Calculated properties

At the r2SCAN level, SrB2S3O13 (space group Pnma) shows a V/N of 11.7 Å3/atom.

At the r2SCAN+rVV10 level, Ag2PbMgCl6 (space group R3) shows a V/N of 24.5 Å3/atom.